Task: estimate the HSE06 on r2SCAN geometries (VASP) result for Hf on Si's site at the quadruple Shockley stacking fault (4,4) on (0001) in SiC [P63mc] (4H polytype, Zhdanov numbers counted towards the Si face, charge 0) (remark: not checked against measurements).
Answer: segregation energy (on the site nearest the fault plane, negative if bound, from the bulk's cubic site) 0.216 eV and segregation energy (on the lowest site near the fault, negative if bound, from the bulk's cubic site) 0.011 eV

Task: estimate the RPBE on r2SCAN geometries result for Ti on Ta's site at the top of the slip by 1/2[1-11] on (110) in Ta [Im-3m] (remark: not checked against measurements).
Answer: segregation energy (on the site nearest the fault plane, negative if bound) -0.120 eV

Task: estimate the rev-vdW-DF2 result for the S_Ni substitutional defect in the first atomic layer of the Ni-terminated δ-Ni2Si(100) surface (c > a > b cell setting, S does not stay on the site when relaxed) (remark: this method missed its lab check on pure metals; run without spin, though it may be magnetic; metastable, as the impurity lies lower away from the site).
Answer: segregation energy (from the like site 4.4 Å deep, negative if this site is favored) -3.59 eV

Task: estimate the PBEsol on rescaled r2SCAN geometries (VASP) result for Ca on In's site at the coherent twin boundary on (111) in InP [F-43m] (a rotation twin, charge -1) (remark: not checked against measurements; uncertain by about 0.005 eV from the potential step across the fault).
Answer: segregation energy (on the site nearest the fault plane, negative if bound, from the side of the polar fault on which the guest's energy is lower) -0.035 eV

Task: estimate the r²SCAN result for H_i at the (0001) ESF in hexagonal gallium mononitride [P63mc, no. 186] (q = +1) (remark: not checked against measurements).
Answer: segregation energy (on the lowest site in or beside the fault, negative if bound, from the side of the polar fault on which the guest's energy is lower) 0.008 eV

Q: What does PBEsol on r2SCAN geometries give for Zr substituting for Ni at the (112) antiphase boundary in cubic nickel monoaluminide [Pm-3m, no. 221] (fault vector 1/2[11-1]) (remark: not checked against measurements; the reference site may not be converged; may be too low, as whole planes slid)?
A: The segregation energy (on the site nearest the fault plane, negative if bound) is -1.519 eV.

Q: What does PBEsol on rescaled r2SCAN geometries (VASP) give for Tl on Ge's site at the intrinsic stacking fault on (111) in Ge [Fd-3m] (charge -1) (remark: not checked against measurements)?
A: The segregation energy (on the site nearest the fault plane, negative if bound) is -0.022 eV.

Q: What does HSE06 on r2SCAN geometries (VASP) give for C-site Si at the (111) ISF in cubic carbon [Fd-3m, no. 227] (q = 0) (remark: not checked against measurements)?
A: The segregation energy (on the site nearest the fault plane, negative if bound) is -0.389 eV.

Q: What does RPBE on r2SCAN geometries give for Ni substituting for Mo at the (112) coherent twin boundary in cubic molybdenum [Im-3m, no. 229] (remark: not checked against measurements)?
A: The segregation energy (on the site nearest the fault plane, negative if bound) is -0.204 eV and the segregation energy (on the lowest site near the fault, negative if bound) is -0.434 eV.

Task: estimate the RPBE on r2SCAN geometries result for Rh-site Sc at the (111) ISF in cubic elemental rhodium [Fm-3m, no. 225] (remark: not checked against measurements).
Answer: segregation energy (on the site nearest the fault plane, negative if bound) -0.186 eV

Task: estimate the rev-vdW-DF2 result for W in place of one Pt atom 2.3 Å below the Pt(111) surface (remark: this method missed its lab check on pure metals; reference state: run without spin, though it may be magnetic).
Answer: segregation energy (from the like site 4.6 Å deep, negative if this site is favored) -0.17 eV

Task: estimate the r2SCAN (VASP) result for Al-site Sn at the (111) ISF in cubic aluminium antimonide [F-43m, no. 216] (q = +1) (remark: not checked against measurements; uncertain by about 0.005 eV from the potential step across the fault).
Answer: segregation energy (on the site nearest the fault plane, negative if bound, from the side of the polar fault on which the guest's energy is lower) -0.011 eV and segregation energy (on the lowest site near the fault, negative if bound, from the side of the polar fault on which the guest's energy is lower) -0.012 eV

Task: estimate the RPBE on rescaled rev-vdW-DF2 geometries result for Ta substituting for one Si atom at a depth of 2.7 Å in Si-terminated IrSi(011) (indexed with b < a < c) (remark: the same calculation in rev-vdW-DF2 missed its lab check on pure metals; a whole plane shifted sideways, so it may depend on the slab's size; reference state: a whole plane shifted sideways, so it may depend on the slab's size).
Answer: segregation energy (from the like site 4.5 Å deep, negative if this site is favored) -0.39 eV

Q: What does BEEF-vdW on rescaled rev-vdW-DF2 geometries give for Ru_Si in CoSi(100) (Co/Si-terminated, site depth 0.6 Å) (remark: the same calculation in rev-vdW-DF2 missed its lab check on pure metals)?
A: The segregation energy (from the like site 4.4 Å deep, negative if this site is favored) is -0.71 eV.

Task: estimate the r²SCAN result for substitutional Ga on the Nb site at the maximum of the generalized stacking fault energy (GSFE) curve for 1/2[1-11] slip on the (110) plane in cubic columbium [Im-3m, no. 229] (remark: not checked against measurements).
Answer: segregation energy (on the site nearest the fault plane, negative if bound) -0.044 eV and change in the fault energy per 1% of sites (estimated for a dilute random solution) 3.6 mJ/m²

Task: estimate the r²SCAN result for Ni substituting for Rh at the (110) antiphase boundary in cubic rhodium aluminide [Pm-3m, no. 221] (R = 1/2[1-11], after in-plane sliding away from the ideal structure) (remark: not checked against measurements).
Answer: segregation energy (on the site nearest the fault plane, negative if bound) -0.454 eV

Q: What does RPBE on r2SCAN geometries give for V substituting for Ru at the I1 intrinsic stacking fault on (0001) in hexagonal elemental ruthenium [P63/mmc, no. 194] (remark: not checked against measurements; the reference site may not be converged)?
A: The segregation energy (on the site nearest the fault plane, negative if bound) is -0.022 eV and the segregation energy (on the lowest site near the fault, negative if bound) is -0.026 eV.

Q: What does r²SCAN give for S on Se's site at the intrinsic stacking fault on (111) in ZnSe [F-43m] (charge 0) (remark: not checked against measurements)?
A: The segregation energy (on the site nearest the fault plane, negative if bound) is 0.003 eV, the segregation energy (on the lowest site near the fault, negative if bound) is 0.001 eV and the change in the fault energy per 1% of sites (estimated for a dilute random solution) is -0.1 mJ/m².

Task: estimate the rev-vdW-DF2 result for C in place of one N atom in the top plane of the N-terminated ε-TaN(10-11) surface (remark: this method missed its lab check on pure metals; reference state: run without spin, though it may be magnetic).
Answer: segregation energy (from the like site 4.8 Å deep, negative if this site is favored) 0.90 eV

Task: estimate the r2SCAN+rVV10 on rescaled rev-vdW-DF2 geometries result for Cu(110) with one Cu atom 1.2 Å below the surface replaced by B (off-site relaxation of B) (remark: the same calculation in rev-vdW-DF2 missed its lab check on pure metals; a whole plane shifted sideways, so it may depend on the slab's size; reference state: a whole plane shifted sideways, so it may depend on the slab's size).
Answer: segregation energy (from the like site 3.7 Å deep, negative if this site is favored) -0.49 eV

Q: What does r2SCAN (VASP) give for In-site Al at the (111) ISF in cubic indium monoarsenide [F-43m, no. 216] (q = 0) (remark: not checked against measurements)?
A: The segregation energy (on the site nearest the fault plane, negative if bound) is 0.010 eV and the segregation energy (on the lowest site near the fault, negative if bound) is -0.004 eV.

Task: estimate the r²SCAN result for Fe on In's site at the I2 stacking fault on (0001) in InN [P63mc] (charge 0) (remark: not checked against measurements).
Answer: segregation energy (on the site nearest the fault plane, negative if bound) 0.014 eV, segregation energy (on the lowest site near the fault, negative if bound) -0.008 eV and change in the fault energy per 1% of sites (estimated for a dilute random solution) -0.6 mJ/m²

Task: estimate the RPBE on r2SCAN geometries result for substitutional Fe on the Ir site at the maximum of the generalized stacking fault energy (GSFE) curve for 1/6[11-2] slip on the (111) plane in cubic iridium [Fm-3m, no. 225] (remark: not checked against measurements).
Answer: segregation energy (on the site nearest the fault plane, negative if bound) -0.074 eV

Q: What does r2SCAN (VASP) give for interstitial nickel at an intrinsic stacking fault on the (111) plane of cubic elemental silicon [Fd-3m, no. 227] (q = 0) (remark: not checked against measurements)?
A: The segregation energy (on the lowest site in the fault, negative if bound) is -0.328 eV.

Task: estimate the r2SCAN (VASP) result for C on P's site at the antiphase boundary on (110) in GaP [F-43m] (after sliding sideways from the ideal structure, charge -1) (remark: not checked against measurements; the reference site may not be converged).
Answer: segregation energy (on the site nearest the fault plane, negative if bound) -0.051 eV and segregation energy (on the lowest site near the fault, negative if bound) -0.079 eV

Q: What does PBEsol on r2SCAN geometries give for Ag on W's site at the top of the slip by 1/2[1-11] on (110) in W [Im-3m] (remark: not checked against measurements; the reference site may not be converged)?
A: The segregation energy (on the site nearest the fault plane, negative if bound) is -1.003 eV.

Task: estimate the RPBE on rescaled rev-vdW-DF2 geometries result for Al/Co-terminated CoAl(110) with one outermost Al atom replaced by Ru (remark: the same calculation in rev-vdW-DF2 missed its lab check on pure metals; magnetic, but relaxed without spin; reference state: magnetic, but relaxed without spin).
Answer: segregation energy (from the like site 4.1 Å deep, negative if this site is favored) -0.54 eV

Task: estimate the r²SCAN result for phosphorus on an osmium site at an I2-type (0001) stacking fault in hexagonal osmium [P63/mmc, no. 194] (remark: not checked against measurements; the reference site may not be converged; a lower structure may be missing).
Answer: segregation energy (on the site nearest the fault plane, negative if bound) -0.597 eV

Q: What does PBEsol on r2SCAN geometries give for Te-site N at the (111) ISF in cubic zinc telluride [F-43m, no. 216] (q = -1) (remark: not checked against measurements)?
A: The segregation energy (on the site nearest the fault plane, negative if bound, from the side of the polar fault on which the guest's energy is lower) is 0.062 eV and the segregation energy (on the lowest site near the fault, negative if bound, from the side of the polar fault on which the guest's energy is lower) is 0.035 eV.

Task: estimate the RPBE on r2SCAN geometries result for Ge on Ti's site at the I2 stacking fault on (0001) in Ti [P63/mmc] (remark: not checked against measurements).
Answer: segregation energy (on the site nearest the fault plane, negative if bound) -0.291 eV

Q: What does HSE06 on r2SCAN geometries (VASP) give for Sn substituting for Ga at the (110) antiphase boundary in cubic gallium(III) antimonide [F-43m, no. 216] (q = +1) (remark: not checked against measurements)?
A: The segregation energy (on the site nearest the fault plane, negative if bound) is -0.190 eV.

Q: What does r²SCAN give for substitutional Hf on the Ti site at the maximum of the generalized stacking fault energy (GSFE) curve for 1/2[1-10] slip on the (110) plane in cubic titanium(III) nitride [Fm-3m, no. 225] (remark: not checked against measurements)?
A: The segregation energy (on the site nearest the fault plane, negative if bound) is 0.112 eV and the segregation energy (on the lowest site near the fault, negative if bound) is 0.032 eV.